Calculated properties

Calculations on the W atom at the [1-210]-axis symmetric tilt grain boundary on the (10-13) plane of hcp Ru (Ru-site substitution at the site of greatest compression, GB area per solute 0.67 nm²) with r2SCAN meta-GGA (remark: this method missed its lab check) yield a segregation energy relative to a substitutional site in bulk Ru (negative = favorable segregation) of 0.10 eV.